Calculated properties

IrPd3Al4 (R3); r²SCAN; plasma energy ħω_p: 4.18 eV; root-mean-square Fermi velocity: 4.94 ×10⁵ m/s; bulk resistivity × electron mean free path: 14.6 ×10⁻¹⁶ Ω m²; ω_p,min: 3.75 eV; ħω_p (max): 4.93 eV; best-axis ρλ: 11.1 ×10⁻¹⁶ Ω m²
Rh4AuGa3 (P4/mmm); r²SCAN; enthalpy of formation: -0.50 eV per atom
Ba6Pd2TlBr3 (C2/m); r2SCAN+rVV10; occupation n_6p per Tl atom: 3.3; barycentre of the filled part of the Tl 6p band referenced to the Fermi energy: -0.51 eV; occupation n_4p per Br atom: 5.8; barycentre of the filled part of the Br 4p band referenced to the Fermi energy: -5.47 eV
NbIrZn2 intermetallic (No. 59); r²SCAN; avg. Bader charge (Nb): 1.33 e; avg. Bader charge (Ir): -1.57 e; avg. Bader charge (Zn): 0.12 e
L12 Tl3Tb; r²SCAN; imaginary part of the interband dielectric function at 0.5 eV: 135; imaginary part of the interband dielectric function at 0.75 eV: 52; imaginary part of the interband dielectric function at 1 eV: 41; imaginary part of the interband dielectric function at 1.25 eV: 34; imaginary part of the interband dielectric function at 1.5 eV: 28; imaginary part of the interband dielectric function at 2 eV: 18
Cu2CdSiTe2Se2 (Fmm2); r2SCAN + spin-orbit coupling; energy separation between the VBM and the split-off band: 0.30 eV; magnitude of the valence-band spin splitting: 5 meV; k-linear spin-splitting coefficient of the valence band: 0.44 eV Å; conduction-electron spin splitting: 8 meV; SOC-induced spin-splitting parameter α (conduction band): 0.52 eV Å
manganese fluoride Mn2F7 (No. 12); r2SCAN+U; magnetic moment per atom: 0.78 μ_B/atom
iron orthotitanate (No. 15); r2SCAN+U shifted to the HSE06 gap; computed absorption onset relative to the band gap: 0.73 eV; absorption threshold for vertical transitions at α = 10 μm⁻¹: 2.35 eV; direct absorption coefficient at 589 nm: 3.3 per μm; limiting efficiency of a 0.5-micrometre-thick solar cell based on the direct absorption spectrum: 17.7 %